First-principles data

A slab cut parallel to the (001) plane of zirconium carbide (approximately 12 Å thick, with Ta on the outermost Zr sites) was studied in GGA-PBE, where its average nearest-neighbor distance equals 2.201 angstrom, its distance between the outermost atomic planes equals 9.253 angstrom and its distance from a substituted site to the nearest host atom in the film equals 2.030 angstrom.
Si3Ge3N8 [R-3m] was studied in PBE0 (remark: doubtful: it includes the strain energy of another functional's geometry), where its E_mix (ref. Ge3N4 and Si3N4, both Fd-3m) equals 81.36 meV per atom.
cation-ordered wurtzite Zn3WN4 was studied in r²SCAN, where its mean atomic volume equals 12 Å³ per atom.
Within PW91, Na6O2BrCl [Fm-3m] (remark: doubtful: the cell and its end members may not have kept one structure) is found to have an E_mix (ref. Na3OCl and Na3OBr, both Pm-3m) of 1.012 meV per atom.
Within GGA-PBE, Ga4SnO8 [C2/m] (remark: doubtful: it includes the strain energy of another functional's geometry) is found to have a ΔEf of -1.7 eV/atom.
Within GGA-PBE, an indium substitutional on mercury (next to 4 Te) in Cd2Hg2SeTe3 [R3m] (sublattice concentration 1/8) is found to have a substitutional energy of -0.2 eV.
Within PBE+D3(BJ), an arsenic substitutional on tellurium (site 1 of 4) in InGa3Te4 [P3m1] (with 6.25% arsenic) (remark: doubtful: the moment doesn't fit the electron count, so bands are partly filled on this k-mesh) is found to have a computed HOMO-LUMO gap of 0.000 eV.
A two-dimensional crystal of MnFeCl4 [C2/m] (1 layer thick) was studied in rev-vdW-DF2, where its E_vac − EF equals 5.8 eV.
In experiments on bulk InGaP2 (R3m), the band gap is 1.8 eV (spontaneously ordered sample, approximate value). The (11-20) surface of CuPt-ordered InGaP2 [R3m] (4.1 Å film) was studied in HSE06@PBE, where its computed bandgap equals 2.6 eV.
The (11-20) surface of EuZn2P2 [P-3m1] (4.0 Å film) was studied in GGA-PBEsol, where its E_surf equals 0.9 J/m².
Within LDA (VWN), a neutral selenium-on-lead antisite defect (next to 4 Se and 2 Te) in Pb2Sn4Se3Te3 [P2/m] (24-atom supercell) is found to have a computed HOMO-LUMO gap of 0.000 eV.
Within DFT-LDA, the ScCu2AlO4 (11-20) surface [P-3m1] (6.0 Å thick layer) is found to have an ionization energy of 4.7 eV.
the LaRu3SiSb (11-20) surface [P-6m2] (11.5 Å thick layer) was studied in GGA-PBE, where its E_vac − EF equals 4.0 eV.
the BaSnO2 (010) surface [P2_1/c] (16.4 Å thick layer) was studied in GGA-PBE, where its computed direct band gap equals 2.022 eV.
As measured, BN (F-43m) has a band gap of 6.0 eV (cubic). Within PW91, cubic boron nitride is found to have a computed bandgap of 4.5 eV.
Within GGA-PBE, the (010) surface of Hg2SSe [Cm] (10.6 Å film) (remark: doubtful: it includes the strain energy of another functional's geometry) is found to have an E_surf of 0.1 J/m².
Within vdW-DF-cx, the Mg4ZnS5 (100) surface [C2/m] (10.6 Å thick layer) is found to have a computed bandgap of 1.3 eV.
A tellurium substitutional on iodine (3-fold site) in YPd3N2I2 [Cc] (sublattice concentration 1/8) was studied in GGA-PBE, where its density of states within about 0.4 eV of the Fermi energy equals 0.424 states/eV per atom.
A sheet of MoSSe was studied in GGA-PBEsol (remark: doubtful), where its ionization energy equals 6.1 eV.
CoMg3ZnO5 [Imm2] was studied in rigid-ion Morse (force field), where its Voigt–Reuss–Hill shear modulus equals 102.0 GPa, its Young's modulus (Voigt–Reuss–Hill average) equals 255.2 GPa, its highest phonon frequency at q = 0 for the cell used in the calculation equals 671.0 cm⁻¹ and its E_mix (ref. CoZn4O5 and CoMg4O5, both Immm) equals 0.812 meV per atom.
Within r²SCAN, a two-dimensional crystal of SnBiSbTe4 [R3m] (1 layer thick) (remark: doubtful) is found to have an ionization energy of 5.1 eV.
Within MACE-MPA-0 (machine-learned potential), a neutral ruthenium-on-zirconium antisite defect in B2 ZrRu (Zr-rich limit, 32-atom supercell) is found to have a formation enthalpy of 4.2 eV.
An indium substitutional on silicon in TiVSiGe [Pmm2] (with 25% indium) was studied in r²SCAN, where its density of states within about 0.4 eV of the Fermi energy equals 0.678 states/eV per atom.
the gamma-TiCu (110) surface (8.8 Å thick layer) was studied in PET-MAD-S 1.6 (machine-learned potential), where its E_surf equals 2.1 J/m².